Relaxed structures from a DFT study of V on Si's site at the Si core of the basal 90° Shockley partial in SiC (P63mc)

They can include metastable forms and reference structures, such as a clean host or a free molecule. Learned potentials proposed many of the starting structures, and made any amorphous part.

The defect in the dipole's cell (C448Si447V, charge -1, net moment 2 μB), relaxed in r2SCAN:
896
Lattice="19.5304 -20.1947 -1.4829 17.7455 20.1947 1.5496 0 0 12.3107" pbc="T T T"
C 7.013 -2.979 -0.085
Si 5.336 -2.253 -0.105
C 19.106 -17.97 -0.037
Si 20.902 -17.345 -0.038
C 20.985 -15.45 -0.013
C 15.689 -15.426 -0.016
Si 17.462 -14.803 -0.01
Si 22.777 -14.825 -0.006
C 17.499 -12.909 0.012
C 22.815 -12.92 0.021
Si 15.735 -12.278 0.013
Si 21.041 -12.285 0.02
Si 26.389 -12.31 0.044
C 10.428 -10.417 0.024
C 15.735 -10.398 0.033
C 21.051 -10.391 0.039
C 26.4 -10.393 0.049
Si 13.962 -9.781 0.033
Si 19.272 -9.759 0.04
Si 24.62 -9.742 0.048
C 8.648 -7.952 0.005
Si 10.42 -7.358 0.038
C 31.825 -5.321 0.026
Si 6.936 -4.853 -0.033
Si 28.182 -4.573 0.024
C 33.758 -2.813 -0.005
C 28.177 -2.605 -0.017
Si 31.991 -2.153 -0.021
C 13.939 -7.902 0.052
C 19.248 -7.864 0.061
C 24.616 -7.828 0.063
C 29.979 -7.829 0.051
Si 15.695 -7.26 0.061
Si 21.021 -7.228 0.066
Si 26.401 -7.168 0.063
C 10.412 -5.509 0.062
C 15.641 -5.376 0.087
C 20.962 -5.339 0.089
C 26.386 -5.255 0.078
Si 12.138 -4.82 0.085
Si 17.389 -4.727 0.092
Si 22.733 -4.685 0.093
C 12.082 -2.935 0.133
C 17.27 -2.835 0.117
C 22.589 -2.794 0.138
Si 15.478 -2.219 0.127
Si 20.779 -2.186 0.127
Si 26.199 -2.069 0.132
C 20.56 -0.301 0.146
Si 18.762 0.323 0.134
Si 10.32 -2.408 0.156
C 15.249 -0.334 0.155
Si 13.425 0.278 0.199
Si 24.038 0.372 0.198
C 25.835 -0.207 0.313
C 9.896 -0.574 0.452
C 8.309 -0.558 1.1
C 29.621 -0.197 1.298
C 4.442 -2.875 1.446
Si 7.891 -2.391 1.441
Si 2.719 -2.213 1.448
C 2.935 -0.317 1.408
Si 4.761 0.294 1.362
Si 31.41 0.382 1.421
C 4.939 2.185 1.427
Si 6.778 2.769 1.437
Si 18.245 -17.334 1.504
C 23.658 -15.47 1.529
C 18.329 -15.442 1.525
Si 14.831 -14.78 1.527
Si 20.11 -14.812 1.53
C 14.856 -12.896 1.549
Si 7.767 -7.351 1.538
C 7.78 -5.495 1.521
C 31.009 -2.76 1.524
Si 34.682 -2.187 1.524
Si 29.21 -2.054 1.487
C 34.888 -0.292 1.486
Si 36.687 0.333 1.497
C 31.587 2.272 1.497
Si 33.359 2.879 1.509
Si 28.165 3.016 1.525
C 6.82 4.678 1.493
C 28.178 4.867 1.541
Si 29.947 5.447 1.538
C 12.208 9.777 1.549
Si 10.431 10.44 1.542
Si 15.777 10.407 1.55
C 15.804 12.309 1.528
C 21.101 12.284 1.533
Si 17.587 12.931 1.525
Si 22.873 12.887 1.534
Si 12.246 12.974 1.526
C 17.65 14.824 1.503
C 22.911 14.764 1.51
Si 14.108 15.484 1.501
Si 19.439 15.452 1.499
C 19.562 17.349 1.467
Si 17.818 17.995 1.467
C 20.151 -12.913 1.554
C 25.488 -12.943 1.575
Si 13.09 -12.275 1.551
Si 18.382 -12.283 1.555
Si 23.713 -12.291 1.566
C 13.087 -10.408 1.568
C 18.387 -10.395 1.575
C 23.725 -10.387 1.582
Si 11.312 -9.809 1.566
Si 16.612 -9.766 1.576
Si 21.942 -9.751 1.582
Si 27.292 -9.742 1.592
C 11.301 -7.946 1.577
C 16.586 -7.876 1.597
C 21.927 -7.849 1.601
C 27.298 -7.818 1.598
Si 13.053 -7.299 1.593
Si 18.35 -7.242 1.603
Si 23.708 -7.202 1.605
Si 29.082 -7.168 1.585
C 13.017 -5.426 1.62
C 18.29 -5.356 1.627
C 23.664 -5.305 1.626
C 29.098 -5.236 1.571
Si 9.543 -4.918 1.602
Si 14.75 -4.753 1.63
Si 20.05 -4.712 1.633
Si 30.929 -4.66 1.558
Si 25.448 -4.636 1.627
C 10.508 2.085 1.648
C 21.244 2.231 1.65
C 26.428 2.395 1.645
Si 12.302 2.77 1.648
Si 17.697 2.837 1.643
Si 22.984 2.877 1.649
C 12.236 4.672 1.604
C 17.612 4.727 1.613
C 22.917 4.764 1.614
Si 8.626 5.29 1.56
Si 14.02 5.332 1.604
Si 19.377 5.365 1.61
Si 24.661 5.433 1.6
C 8.636 7.221 1.554
C 13.992 7.239 1.579
C 19.338 7.259 1.585
C 24.641 7.304 1.58
C 29.954 7.318 1.559
Si 12.204 7.865 1.569
Si 17.558 7.879 1.579
Si 22.868 7.895 1.581
Si 28.179 7.918 1.563
C 17.551 9.771 1.556
C 22.856 9.768 1.563
Si 21.089 10.397 1.556
Si 26.397 10.379 1.566
C 9.557 -3.087 1.666
C 14.647 -2.86 1.663
C 19.919 -2.82 1.662
C 25.348 -2.739 1.684
Si 12.865 -2.261 1.682
Si 18.117 -2.202 1.66
Si 23.479 -2.155 1.67
C 17.91 -0.316 1.674
C 23.211 -0.275 1.726
Si 16.101 0.309 1.685
Si 21.412 0.338 1.686
C 15.933 2.202 1.652
C 12.574 -0.378 1.765
Si 10.704 0.186 1.892
Si 26.617 0.547 1.887
Si 7.493 0.208 2.747
Si 28.831 0.542 2.804
C 5.622 -0.359 2.873
C 19.106 -17.97 3.04
Si 20.902 -17.345 3.04
Si 6.936 -4.853 3.045
C 7.013 -2.979 2.993
Si 5.336 -2.253 2.973
Si 31.973 -2.153 3.049
C 32.242 -0.264 2.974
Si 2.076 0.322 2.956
Si 34.038 0.347 3.019
C 7.685 2.106 2.966
C 2.243 2.214 2.979
C 34.207 2.238 3.046
C 29.008 2.392 3.043
Si 4.057 2.828 2.974
Si 30.765 2.939 3.044
Si 5.93 5.335 3.033
C 14.985 14.839 3.043
C 20.293 14.807 3.043
Si 22.073 15.422 3.04
Si 16.785 15.465 3.038
C 16.908 17.362 3.013
C 20.985 -15.451 3.065
C 15.689 -15.426 3.062
Si 17.462 -14.803 3.067
Si 22.777 -14.825 3.072
C 17.499 -12.909 3.09
C 22.815 -12.92 3.099
Si 15.735 -12.278 3.091
Si 21.042 -12.285 3.097
Si 26.389 -12.311 3.122
C 10.428 -10.417 3.102
C 15.735 -10.398 3.111
C 21.052 -10.39 3.117
C 26.399 -10.395 3.127
Si 13.962 -9.781 3.111
Si 19.272 -9.759 3.118
Si 24.62 -9.743 3.126
C 8.648 -7.952 3.083
C 13.939 -7.902 3.13
C 19.249 -7.863 3.138
C 24.616 -7.827 3.141
C 29.977 -7.827 3.125
Si 10.42 -7.358 3.116
Si 15.694 -7.26 3.139
Si 21.022 -7.228 3.144
Si 26.402 -7.172 3.141
C 10.411 -5.508 3.14
C 31.82 -5.319 3.099
Si 28.182 -4.574 3.108
C 33.746 -2.812 3.065
C 28.175 -2.602 3.072
Si 9.544 2.694 3.139
C 9.527 4.627 3.118
C 14.933 4.71 3.15
C 25.542 4.834 3.139
C 30.812 4.814 3.071
Si 11.32 5.298 3.133
Si 16.708 5.353 3.146
Si 22.028 5.382 3.148
Si 27.299 5.462 3.092
C 11.31 7.22 3.11
C 16.67 7.252 3.121
C 21.994 7.269 3.124
C 27.294 7.325 3.1
Si 9.53 7.868 3.093
Si 14.885 7.872 3.114
Si 20.219 7.883 3.12
Si 25.519 7.911 3.114
C 9.538 9.788 3.081
C 14.884 9.771 3.092
C 20.208 9.768 3.098
C 25.511 9.773 3.107
Si 13.106 10.416 3.085
Si 18.439 10.403 3.091
Si 23.738 10.386 3.099
C 13.132 12.326 3.067
C 18.46 12.299 3.068
C 23.74 12.259 3.079
Si 14.924 12.944 3.063
Si 20.236 12.918 3.067
C 15.64 -5.376 3.164
C 20.965 -5.337 3.166
C 26.385 -5.255 3.155
Si 12.138 -4.82 3.163
Si 17.388 -4.728 3.17
Si 22.737 -4.688 3.173
C 12.082 -2.935 3.211
C 17.267 -2.836 3.195
C 22.612 -2.796 3.206
Si 10.32 -2.407 3.234
Si 15.476 -2.219 3.204
Si 20.786 -2.187 3.2
Si 26.223 -2.071 3.21
C 15.248 -0.334 3.232
C 20.568 -0.302 3.221
Si 18.765 0.322 3.21
C 13.242 2.171 3.2
C 18.601 2.216 3.186
C 23.863 2.263 3.195
Si 15.017 2.818 3.185
Si 20.354 2.851 3.183
Si 25.568 2.97 3.181
C 20.272 4.739 3.153
Si 13.424 0.278 3.277
Si 24.044 0.369 3.279
C 25.84 -0.214 3.385
C 9.896 -0.574 3.53
C 8.309 -0.558 4.178
C 29.624 -0.198 4.379
Si 4.761 0.294 4.44
C 4.442 -2.875 4.524
Si 7.891 -2.391 4.519
Si 2.719 -2.213 4.526
C 2.935 -0.317 4.486
Si 31.412 0.381 4.5
C 4.939 2.185 4.505
Si 6.778 2.769 4.514
C 19.563 17.349 4.544
Si 17.82 17.995 4.544
C 18.013 19.892 4.518
Si 18.245 -17.334 4.581
C 23.658 -15.47 4.607
C 18.329 -15.442 4.603
Si 14.831 -14.78 4.605
Si 20.11 -14.812 4.607
C 14.856 -12.896 4.626
C 20.151 -12.913 4.631
Si 13.09 -12.275 4.629
Si 18.382 -12.283 4.632
Si 23.713 -12.292 4.643
C 13.087 -10.408 4.646
Si 11.312 -9.809 4.644
Si 7.767 -7.351 4.616
C 7.78 -5.495 4.598
C 29.099 -5.239 4.647
Si 30.93 -4.661 4.635
C 31.011 -2.762 4.6
Si 34.682 -2.187 4.595
Si 29.212 -2.057 4.576
C 34.887 -0.292 4.562
Si 36.687 0.333 4.574
C 31.587 2.272 4.574
Si 33.359 2.879 4.587
Si 28.165 3.014 4.605
C 6.82 4.677 4.57
C 28.178 4.866 4.619
Si 8.626 5.289 4.638
Si 29.947 5.446 4.616
C 8.636 7.22 4.631
C 29.953 7.318 4.636
Si 12.204 7.865 4.646
Si 28.179 7.918 4.641
C 12.208 9.777 4.626
C 17.552 9.77 4.634
C 22.857 9.767 4.641
Si 10.43 10.44 4.619
Si 15.778 10.407 4.627
Si 21.089 10.397 4.634
Si 26.397 10.379 4.644
C 15.805 12.308 4.605
C 21.101 12.284 4.61
Si 17.588 12.931 4.603
Si 22.873 12.887 4.612
Si 12.245 12.974 4.602
C 17.651 14.823 4.58
C 22.911 14.764 4.588
Si 14.105 15.484 4.576
Si 19.44 15.452 4.576
C 25.488 -12.944 4.653
C 18.387 -10.395 4.652
C 23.725 -10.388 4.66
Si 16.612 -9.766 4.654
Si 21.942 -9.752 4.66
Si 27.292 -9.744 4.67
C 11.301 -7.946 4.655
C 16.586 -7.876 4.674
C 21.927 -7.849 4.679
C 27.299 -7.82 4.675
Si 13.053 -7.3 4.671
Si 18.35 -7.243 4.681
Si 23.708 -7.204 4.685
Si 29.083 -7.17 4.663
C 13.017 -5.426 4.698
C 18.29 -5.356 4.704
C 23.664 -5.307 4.706
Si 9.542 -4.918 4.68
Si 14.75 -4.753 4.708
Si 20.05 -4.712 4.71
Si 25.449 -4.64 4.707
C 9.557 -3.087 4.744
C 14.647 -2.86 4.741
C 19.92 -2.821 4.733
C 25.352 -2.743 4.732
Si 18.118 -2.202 4.734
C 17.912 -0.316 4.749
C 10.508 2.085 4.726
C 15.934 2.202 4.729
C 21.245 2.231 4.727
C 26.429 2.391 4.721
Si 12.302 2.77 4.726
Si 17.698 2.837 4.72
Si 22.985 2.876 4.728
C 12.236 4.672 4.682
C 17.612 4.726 4.69
C 22.918 4.763 4.691
Si 14.02 5.332 4.682
Si 19.377 5.365 4.687
Si 24.662 5.43 4.677
C 13.991 7.239 4.656
C 19.338 7.258 4.662
C 24.641 7.302 4.657
Si 17.558 7.879 4.657
Si 22.868 7.894 4.658
Si 12.865 -2.261 4.76
Si 23.482 -2.157 4.751
C 12.574 -0.378 4.843
C 23.213 -0.276 4.803
Si 16.102 0.308 4.762
Si 21.415 0.337 4.764
Si 10.704 0.186 4.97
Si 26.619 0.542 4.972
Si 7.493 0.208 5.824
Si 28.832 0.537 5.887
C 5.622 -0.359 5.951
Si 2.076 0.322 6.033
C 7.685 2.106 6.044
C 19.106 -17.97 6.118
Si 20.902 -17.345 6.118
C 20.985 -15.451 6.142
C 15.689 -15.427 6.139
Si 17.462 -14.803 6.145
Si 22.777 -14.825 6.15
Si 6.936 -4.853 6.122
C 7.013 -2.979 6.071
C 33.76 -2.814 6.136
Si 5.336 -2.253 6.05
Si 31.993 -2.155 6.12
C 32.246 -0.264 6.051
Si 34.039 0.347 6.096
C 2.243 2.214 6.057
C 34.208 2.238 6.123
C 29.008 2.388 6.121
Si 4.056 2.828 6.052
Si 30.765 2.937 6.122
C 30.811 4.813 6.149
Si 5.93 5.335 6.111
C 13.132 12.325 6.142
C 18.46 12.299 6.146
Si 14.924 12.943 6.139
Si 20.236 12.918 6.145
C 14.985 14.838 6.117
C 20.293 14.807 6.12
Si 22.073 15.422 6.117
Si 16.785 15.465 6.114
C 16.908 17.362 6.086
C 17.499 -12.909 6.167
C 22.815 -12.92 6.176
Si 15.735 -12.279 6.169
Si 21.041 -12.285 6.175
Si 26.389 -12.31 6.2
C 10.428 -10.418 6.18
C 15.735 -10.398 6.188
C 21.051 -10.391 6.194
C 26.4 -10.394 6.206
Si 13.962 -9.781 6.188
Si 19.272 -9.76 6.196
Si 24.62 -9.743 6.203
C 8.648 -7.952 6.161
C 13.939 -7.902 6.207
C 19.248 -7.864 6.216
C 24.616 -7.83 6.219
C 29.979 -7.832 6.2
Si 10.42 -7.358 6.193
Si 15.695 -7.26 6.216
Si 21.021 -7.229 6.222
Si 26.402 -7.173 6.218
C 10.411 -5.509 6.217
C 15.641 -5.376 6.242
C 20.962 -5.339 6.243
C 26.388 -5.262 6.229
C 31.826 -5.323 6.172
Si 12.138 -4.82 6.241
Si 17.389 -4.728 6.247
Si 28.185 -4.577 6.189
C 28.185 -2.608 6.154
Si 9.544 2.694 6.216
C 9.527 4.627 6.195
C 14.934 4.71 6.227
C 20.272 4.739 6.23
C 25.542 4.833 6.216
Si 11.32 5.298 6.211
Si 16.708 5.353 6.224
Si 22.028 5.383 6.224
Si 27.299 5.461 6.171
C 11.31 7.22 6.187
C 16.671 7.252 6.199
C 21.994 7.27 6.2
C 27.294 7.324 6.178
Si 9.53 7.867 6.171
Si 14.885 7.872 6.192
Si 20.219 7.884 6.197
Si 25.519 7.91 6.192
C 9.538 9.787 6.158
C 14.884 9.771 6.169
C 20.208 9.768 6.176
C 25.511 9.773 6.184
Si 13.107 10.416 6.162
Si 18.439 10.403 6.169
Si 23.738 10.385 6.177
C 23.74 12.259 6.156
Si 22.733 -4.687 6.253
C 12.082 -2.935 6.289
C 17.27 -2.835 6.272
C 22.594 -2.796 6.276
Si 10.32 -2.407 6.312
Si 15.478 -2.219 6.282
Si 20.782 -2.187 6.273
Si 26.209 -2.079 6.288
C 15.25 -0.334 6.31
C 20.565 -0.302 6.296
Si 18.765 0.322 6.286
C 13.242 2.171 6.277
C 18.599 2.216 6.262
C 23.862 2.264 6.273
Si 15.017 2.818 6.263
Si 20.353 2.851 6.26
Si 25.569 2.967 6.26
Si 13.425 0.278 6.355
Si 24.041 0.369 6.361
C 25.834 -0.217 6.464
C 9.896 -0.574 6.608
C 8.309 -0.558 7.255
C 29.627 -0.203 7.458
Si 4.761 0.294 7.518
C 4.441 -2.875 7.601
Si 7.891 -2.391 7.597
Si 2.718 -2.213 7.603
C 2.935 -0.317 7.564
C 34.887 -0.292 7.64
Si 31.412 0.38 7.578
C 4.939 2.185 7.583
Si 6.778 2.769 7.592
C 6.82 4.678 7.648
C 19.562 17.349 7.622
Si 17.818 17.995 7.621
C 18.012 19.892 7.595
Si 18.245 -17.334 7.659
C 23.658 -15.47 7.685
C 18.329 -15.442 7.68
Si 14.831 -14.781 7.682
Si 20.11 -14.812 7.685
C 14.856 -12.897 7.704
C 20.151 -12.913 7.709
C 25.489 -12.943 7.731
Si 13.09 -12.275 7.706
Si 18.382 -12.283 7.71
Si 23.713 -12.291 7.722
C 13.087 -10.408 7.723
C 18.387 -10.395 7.73
C 23.725 -10.387 7.738
Si 11.312 -9.809 7.721
Si 16.612 -9.766 7.731
Si 21.941 -9.753 7.738
Si 27.292 -9.74 7.749
C 11.301 -7.946 7.732
Si 7.767 -7.351 7.693
Si 13.053 -7.3 7.748
Si 29.087 -7.172 7.737
C 7.78 -5.495 7.676
C 29.112 -5.256 7.715
Si 30.94 -4.663 7.707
C 25.278 -2.786 7.731
C 31.056 -2.767 7.658
Si 34.681 -2.187 7.674
Si 29.266 -2.078 7.651
Si 36.687 0.333 7.652
C 31.588 2.272 7.652
Si 33.359 2.878 7.665
Si 28.161 3.01 7.684
C 28.178 4.864 7.697
Si 8.626 5.289 7.715
Si 29.946 5.445 7.694
C 8.636 7.22 7.709
C 13.992 7.239 7.734
C 19.338 7.259 7.739
C 24.641 7.302 7.734
C 29.953 7.317 7.714
Si 12.204 7.865 7.724
Si 17.558 7.879 7.734
Si 22.868 7.894 7.736
Si 28.179 7.918 7.719
C 12.209 9.776 7.704
C 17.551 9.771 7.712
C 22.856 9.767 7.718
Si 10.431 10.438 7.695
Si 15.778 10.407 7.705
Si 21.089 10.397 7.711
Si 26.397 10.378 7.722
C 15.804 12.308 7.682
C 21.101 12.284 7.688
Si 17.587 12.931 7.68
Si 22.873 12.887 7.69
Si 12.246 12.972 7.678
C 17.65 14.824 7.658
C 22.911 14.764 7.665
Si 14.108 15.484 7.651
Si 19.439 15.452 7.653
C 16.586 -7.876 7.752
C 21.924 -7.854 7.757
C 27.299 -7.814 7.755
Si 18.35 -7.243 7.758
Si 23.703 -7.207 7.762
C 13.017 -5.425 7.775
C 18.29 -5.356 7.781
C 23.653 -5.321 7.783
Si 9.542 -4.918 7.757
Si 14.75 -4.753 7.785
Si 20.05 -4.712 7.788
Si 25.432 -4.636 7.769
C 9.557 -3.087 7.822
C 14.648 -2.86 7.818
C 19.924 -2.82 7.812
Si 12.866 -2.261 7.838
Si 18.121 -2.202 7.813
Si 23.482 -2.159 7.82
C 17.912 -0.316 7.827
Si 16.103 0.308 7.839
Si 21.412 0.338 7.839
C 10.508 2.085 7.804
C 15.934 2.202 7.807
C 21.24 2.232 7.803
C 26.429 2.39 7.795
Si 12.302 2.77 7.803
Si 17.698 2.837 7.797
Si 22.979 2.882 7.805
C 12.236 4.672 7.76
C 17.612 4.727 7.768
C 22.915 4.767 7.766
Si 14.02 5.331 7.759
Si 19.378 5.365 7.764
Si 24.661 5.43 7.754
C 12.574 -0.378 7.92
C 23.203 -0.274 7.881
Si 10.704 0.186 8.047
Si 26.594 0.528 8.073
Si 7.493 0.208 8.902
C 5.622 -0.359 9.028
Si 28.82 0.524 8.963
C 7.013 -2.979 9.148
Si 5.335 -2.253 9.128
C 32.247 -0.266 9.13
Si 2.076 0.322 9.111
C 7.685 2.106 9.122
C 2.243 2.214 9.134
Si 4.056 2.828 9.13
C 19.106 -17.97 9.196
Si 20.902 -17.345 9.195
C 20.985 -15.451 9.22
C 15.689 -15.427 9.217
Si 17.462 -14.803 9.223
Si 22.777 -14.825 9.227
C 17.499 -12.909 9.245
Si 15.735 -12.279 9.246
C 8.648 -7.952 9.238
Si 6.936 -4.853 9.2
C 33.757 -2.814 9.221
C 28.384 -2.676 9.204
Si 31.989 -2.157 9.204
Si 34.039 0.346 9.174
C 34.208 2.238 9.201
C 29.005 2.383 9.2
Si 30.762 2.934 9.199
C 30.811 4.812 9.227
Si 5.93 5.335 9.188
Si 27.297 5.461 9.247
Si 9.53 7.869 9.249
C 9.538 9.789 9.236
C 14.884 9.771 9.247
Si 13.106 10.416 9.24
Si 18.439 10.404 9.247
C 13.131 12.326 9.221
C 18.46 12.299 9.223
C 23.74 12.259 9.234
Si 14.923 12.944 9.217
Si 20.236 12.918 9.222
C 14.984 14.839 9.196
C 20.293 14.807 9.198
Si 22.073 15.422 9.195
Si 16.784 15.465 9.192
C 16.907 17.362 9.166
C 22.815 -12.92 9.254
Si 21.041 -12.285 9.252
Si 26.389 -12.31 9.277
C 10.428 -10.417 9.257
C 15.735 -10.398 9.266
C 21.051 -10.392 9.272
C 26.4 -10.394 9.283
Si 13.962 -9.781 9.266
Si 19.271 -9.76 9.273
Si 24.622 -9.74 9.281
C 13.939 -7.902 9.285
C 19.247 -7.864 9.294
C 24.619 -7.824 9.297
C 29.978 -7.828 9.281
Si 10.42 -7.358 9.271
Si 15.695 -7.26 9.294
Si 21.02 -7.229 9.299
Si 26.404 -7.152 9.298
C 10.412 -5.509 9.295
C 15.641 -5.376 9.319
C 20.961 -5.339 9.322
C 31.824 -5.32 9.255
C 26.393 -5.221 9.31
Si 12.138 -4.82 9.318
Si 17.389 -4.727 9.325
Si 22.734 -4.689 9.328
Si 28.23 -4.567 9.258
C 18.599 2.216 9.341
Si 9.544 2.694 9.294
Si 15.017 2.818 9.34
Si 20.352 2.851 9.338
Si 25.563 2.963 9.335
C 9.527 4.627 9.273
C 14.934 4.71 9.305
C 20.272 4.739 9.308
C 25.541 4.832 9.293
Si 11.32 5.298 9.288
Si 16.708 5.353 9.301
Si 22.028 5.383 9.303
C 11.31 7.22 9.265
C 16.671 7.252 9.276
C 21.994 7.27 9.279
C 27.294 7.325 9.256
Si 14.885 7.873 9.27
Si 20.219 7.884 9.275
Si 25.519 7.911 9.269
C 20.208 9.768 9.254
C 25.511 9.773 9.262
Si 23.738 10.385 9.254
C 12.082 -2.935 9.366
C 17.271 -2.835 9.35
C 22.607 -2.797 9.36
Si 10.32 -2.408 9.389
Si 15.478 -2.219 9.359
Si 20.789 -2.187 9.355
V 26.316 -2.13 9.36
C 15.25 -0.334 9.387
C 20.565 -0.301 9.375
Si 13.425 0.278 9.432
Si 18.765 0.322 9.365
Si 24.023 0.386 9.442
C 13.242 2.171 9.355
C 23.845 2.281 9.35
C 25.778 -0.14 9.565
C 9.896 -0.574 9.685
C 8.309 -0.558 10.333
C 29.632 -0.203 10.535
C 2.935 -0.317 10.641
Si 4.761 0.294 10.595
Si 18.246 -17.334 10.737
C 4.441 -2.875 10.679
Si 7.891 -2.391 10.674
Si 2.718 -2.213 10.681
Si 29.261 -2.072 10.713
C 34.887 -0.292 10.719
Si 36.687 0.333 10.73
Si 31.414 0.379 10.655
C 4.939 2.185 10.66
C 31.589 2.271 10.73
Si 6.778 2.77 10.67
Si 33.359 2.878 10.742
C 6.82 4.678 10.726
C 17.65 14.824 10.736
C 22.91 14.764 10.743
Si 14.107 15.484 10.732
Si 19.439 15.452 10.731
C 19.561 17.349 10.7
Si 17.818 17.995 10.7
C 18.012 19.892 10.673
C 23.658 -15.47 10.762
C 18.329 -15.442 10.758
Si 14.831 -14.78 10.76
Si 20.11 -14.812 10.763
C 14.856 -12.896 10.782
C 20.151 -12.913 10.787
C 25.488 -12.943 10.808
Si 13.091 -12.275 10.784
Si 18.382 -12.283 10.788
Si 23.713 -12.291 10.799
C 13.087 -10.407 10.801
C 18.387 -10.395 10.808
C 23.726 -10.386 10.815
Si 11.312 -9.809 10.799
Si 16.612 -9.766 10.809
Si 21.942 -9.752 10.815
Si 27.292 -9.739 10.824
C 11.301 -7.946 10.81
C 16.586 -7.876 10.83
C 21.925 -7.852 10.834
C 27.299 -7.812 10.831
Si 7.767 -7.351 10.771
Si 13.053 -7.3 10.826
Si 18.35 -7.242 10.836
Si 23.705 -7.203 10.838
Si 29.087 -7.169 10.822
C 7.78 -5.495 10.754
C 29.11 -5.249 10.811
Si 9.543 -4.918 10.835
Si 30.938 -4.661 10.795
C 31.052 -2.764 10.774
Si 34.681 -2.187 10.756
Si 28.163 3.017 10.76
C 12.236 4.672 10.837
C 17.612 4.727 10.846
C 22.915 4.768 10.849
C 28.179 4.869 10.774
Si 8.626 5.29 10.793
Si 14.02 5.332 10.837
Si 19.378 5.365 10.842
Si 24.661 5.431 10.831
Si 29.947 5.447 10.771
C 8.636 7.221 10.787
C 13.992 7.239 10.812
C 19.338 7.259 10.818
C 24.641 7.303 10.812
C 29.954 7.319 10.792
Si 12.204 7.865 10.802
Si 17.558 7.88 10.812
Si 22.868 7.894 10.814
Si 28.179 7.918 10.796
C 12.208 9.777 10.782
C 17.551 9.771 10.789
C 22.856 9.767 10.796
Si 10.431 10.441 10.774
Si 15.777 10.407 10.783
Si 21.089 10.397 10.789
Si 26.397 10.378 10.799
C 15.803 12.309 10.76
C 21.101 12.284 10.766
Si 17.586 12.932 10.758
Si 22.872 12.887 10.767
Si 12.245 12.975 10.758
C 13.017 -5.425 10.853
C 18.29 -5.356 10.86
C 23.655 -5.314 10.859
Si 14.75 -4.753 10.863
Si 20.05 -4.712 10.865
Si 25.431 -4.617 10.873
C 9.557 -3.087 10.899
C 14.648 -2.86 10.896
C 19.924 -2.82 10.891
Si 12.866 -2.261 10.915
Si 18.121 -2.201 10.891
Si 23.473 -2.154 10.915
C 17.912 -0.315 10.906
Si 16.102 0.308 10.917
Si 21.406 0.339 10.923
C 10.508 2.085 10.881
C 15.934 2.202 10.885
C 21.239 2.233 10.884
C 26.429 2.411 10.886
Si 12.302 2.77 10.881
Si 17.698 2.837 10.875
Si 22.978 2.883 10.882
C 25.266 -2.762 10.994
C 12.574 -0.378 10.998
C 23.191 -0.272 10.966
Si 10.704 0.186 11.125
Si 26.597 0.554 11.112
Si 7.493 0.208 11.979
Si 28.825 0.538 12.028
C 5.622 -0.359 12.106
C 32.247 -0.264 12.21
Si 2.076 0.322 12.189
C 7.685 2.106 12.199
C 2.243 2.214 12.212
Si 4.056 2.828 12.207
C 16.907 17.363 12.245
Si 34.04 0.348 12.253
C 34.208 2.239 12.279
C 29.007 2.389 12.275
Si 30.764 2.937 12.276
C 30.812 4.814 12.304
Si 5.93 5.335 12.266
Si 27.298 5.464 12.324
C 11.31 7.221 12.343
C 27.294 7.326 12.333
Si 9.53 7.869 12.326
Si 14.885 7.873 12.347
Si 25.519 7.911 12.347
C 9.538 9.79 12.314
C 14.884 9.772 12.325
C 20.207 9.768 12.331
C 25.511 9.773 12.34
Si 13.106 10.417 12.318
Si 18.439 10.404 12.324
Si 23.738 10.385 12.332
C 13.131 12.327 12.3
C 18.46 12.299 12.301
C 23.74 12.259 12.312
Si 14.923 12.944 12.296
Si 20.236 12.918 12.3
C 14.984 14.84 12.275
C 20.293 14.808 12.276
Si 22.073 15.422 12.273
Si 16.784 15.465 12.271
C 13.242 2.171 12.433
C 18.598 2.216 12.42
C 23.861 2.267 12.427
Si 9.544 2.694 12.372
Si 15.017 2.818 12.418
Si 20.352 2.852 12.416
Si 25.566 2.976 12.415
C 9.527 4.627 12.351
C 14.934 4.71 12.383
C 20.272 4.74 12.387
C 25.541 4.839 12.374
Si 11.32 5.298 12.366
Si 16.708 5.353 12.379
Si 22.028 5.384 12.382
C 16.671 7.252 12.354
C 21.994 7.271 12.357
Si 20.219 7.884 12.353
C 18.012 19.892 13.751
